compound, system, functional, remark, result
amorphous Ga-Zn oxide (Ga:Zn = 5:1), "O atom (of a hydroxyl; neighbours Ga at 2.03 Å (which has 4 O), Ga at 2.10 Å (5 O), Zn at 2.36 Å (5 O); H at 0.981 Å; 0.98 Å from the defect) at interstitial H (charge +1; as a hydroxyl; nearest metals Ga at 2.4 Å, Ga at 2.4 Å, Ga at 2.5 Å, Ga at 2.9 Å and Zn at 3.1 Å)", r²SCAN, "not checked against measurements; a learned potential made the glass; without the cell's charged background, about 0.2 eV higher per unit of positive charge; with the core hole its sign may differ", initial-state O 1s core-level binding energy shift relative to the O average in the defect-free film 0.94 eV; initial-state O 1s core-level binding energy shift relative to the same atom in the defect-free structure 1.34 eV
Si on Ga's site with added H near the interface of Al2O3 on cation-terminated In0.5Ga0.5As(001), "3.7 Å into the In0.5Ga0.5As from interface 1, the upper cation-terminated (001) face of In0.5Ga0.5As against Al2O3", HSE, one site in one model; the passivant doesn't stay bonded at the defect; includes a wider rearrangement of the stack; this method missed its lab check, "Et − Ev (+2/0), In0.5Ga0.5As 0.44 eV"